Task: estimate the HSE06 (partly with r2SCAN force constants) + T-matrix and Boltzmann transport result for a Sr-for-Si substitution (Sr_Si) in β-SiC (q = +2, S = 2/2, without phonon–carrier scattering, n_def = 1×10²⁰ cm⁻³) (remark: the same calculation in r2SCAN missed its lab check on dopants that give free carriers; the defect's scattering is probably a little low; leaves out scattering by the defect's spin or reorientation; from a small supercell, whose images affect the defect strongly).
Answer: average rate of phonon scattering by defects at 2 THz from bond-stiffness changes alone 1.4 ns⁻¹, average rate of phonon scattering by defects at 3 THz from bond-stiffness changes alone 12 ns⁻¹, average rate of phonon scattering by defects at 4 THz from bond-stiffness changes alone 140 ns⁻¹, average rate of phonon scattering by defects at 6 THz from bond-stiffness changes alone 210 ns⁻¹, average rate of phonon scattering by defects at 8 THz from bond-stiffness changes alone 150 ns⁻¹ and average rate of phonon scattering by defects at 12 THz from bond-stiffness changes alone 96 ns⁻¹

Task: estimate the r2SCAN + T-matrix and Boltzmann transport result for Pd on a lattice site (Pd_C) in C (space group Fd-3m) (q = -1, S = 3/2, without phonon–carrier scattering, n_def = 1×10²⁰ cm⁻³) (remark: this method missed its lab check on dopants that give free carriers; leaves out scattering by the defect's spin or reorientation).
Answer: average rate of phonon scattering by defects at 4 THz from bond-stiffness changes alone 0.25 ns⁻¹, average rate of phonon scattering by defects at 6 THz from bond-stiffness changes alone 1.4 ns⁻¹, average rate of phonon scattering by defects at 8 THz from bond-stiffness changes alone 5.2 ns⁻¹, average rate of phonon scattering by defects at 12 THz from bond-stiffness changes alone 140 ns⁻¹, average rate of phonon scattering by defects at 16 THz from bond-stiffness changes alone 140 ns⁻¹ and average rate of phonon scattering by defects at 24 THz from bond-stiffness changes alone 110 ns⁻¹

Task: estimate the HSE06 (partly with r2SCAN force constants) + T-matrix and Boltzmann transport result for Se on a lattice site (Se_Si) in diamond cubic Si (space group Fd-3m) (charge state +1, 1 unpaired electron, free-carrier scattering neglected, defect concentration 1 × 10²⁰ cm⁻³) (remark: the same calculation in r2SCAN missed its lab check on dopants that give free carriers; leaves out scattering by the defect's spin or reorientation; from a small supercell, whose images affect the defect strongly).
Answer: average rate of phonon scattering by defects at 1 THz from bond-stiffness changes alone 0.22 ns⁻¹, average rate of phonon scattering by defects at 1.5 THz from bond-stiffness changes alone 1.3 ns⁻¹, average rate of phonon scattering by defects at 2 THz from bond-stiffness changes alone 5.2 ns⁻¹, average rate of phonon scattering by defects at 3 THz from bond-stiffness changes alone 78 ns⁻¹, average rate of phonon scattering by defects at 4 THz from bond-stiffness changes alone 110 ns⁻¹ and average rate of phonon scattering by defects at 6 THz from bond-stiffness changes alone 62 ns⁻¹

Q: What does r2SCAN + T-matrix and Boltzmann transport give for an As-for-Al substitution (As_Al) in sapphire (Al2O3) (1×10²⁰ cm⁻³ defects in the -2 charge state, As displaced from the lattice site on relaxation, without phonon–carrier scattering) (remark: this method missed its lab check on dopants that give free carriers; the defect's scattering is probably a little low)?
A: The average rate of phonon scattering by defects at 2 THz from bond-stiffness changes alone is 2.1 ns⁻¹, the average rate of phonon scattering by defects at 3 THz from bond-stiffness changes alone is 12 ns⁻¹, the average rate of phonon scattering by defects at 4 THz from bond-stiffness changes alone is 110 ns⁻¹, the average rate of phonon scattering by defects at 6 THz from bond-stiffness changes alone is 260 ns⁻¹, the average rate of phonon scattering by defects at 8 THz from bond-stiffness changes alone is 240 ns⁻¹ and the average rate of phonon scattering by defects at 12 THz from bond-stiffness changes alone is 260 ns⁻¹.